compound  symmetry  case  theory  remark  surface energy [J/m2]
(101) chalcopyrite CdSiAs₂ surface  -  -  r2SCAN meta-GGA  -  0.8
(10-1) Sn₆Te₅ surface  C2/m, no. 12  -  r2SCAN+rVV10  perhaps lowered by a distortion  0.3
Fe4CoSiB2  I4/mcm  (102) surface  r2SCAN meta-GGA  -  2.2
(110) ordered In₀.₇₅Al₀.₂₅P surface  I-42m, no. 121  -  r2SCAN meta-GGA  -  0.8
(100) Ni₂V₂O₇ surface  P2₁/c, no. 14  -  r2SCAN meta-GGA  -  0.8
(11-22) LiCo₆Ge₆ surface  P6/mmm, no. 191  -  r2SCAN meta-GGA  -  1.6
V2AlB6  P6/mmm  (30-32) surface  r2SCAN meta-GGA  -  2.2
(130) TmTa₂N₄ surface  Cmcm, no. 63  -  r2SCAN meta-GGA  -  1.6
(10-11) ordered Sr₀.₇₅Ca₀.₂₅Ge₂ surface  R32, no. 155  -  r2SCAN meta-GGA  -  0.7
TbS2  P4/nmm  (100) surface  r2SCAN+rVV10  perhaps lowered by a distortion  0.8
TmSc(BO3)2  R-3  (10-14) surface  r2SCAN meta-GGA  -  1.0
(105) Zr₄AlGe₇ surface  I-4m2, no. 119  -  r2SCAN meta-GGA  -  1.4